Computed values

crystal & case & functional & remark & log10 of the uptake rate on Mo(110) over that on hydroxylated SiC (250 °C) & log10 of the uptake rate on Mo(110) over that on hydroxylated SiC (400 °C) & log10 of the uptake rate on Mo(110) over that on hydroxylated SiC (550 °C) \\
\hline
bare Mo(110) versus 4H-SiC(0001), with one OH on each top Si atom & initial uptake of MoO2Cl2 after the inhibitor (dimethylamino)trimethylsilane (100 Pa; a layer with a one-molecule gap in each cell wherever it stays), precursor at 10 Pa & transition-state theory on r2SCAN+rVV10 (no better than guessing on published processes) & this method missed its lab check on sticking probabilities; first steps on ideal surfaces, not a film's selectivity; this approach missed its lab check on selectivity; uptake on Mo(110) may be too high; uptake on hydroxylated SiC is rough & 8.4 & 7.8 & 7.5 \\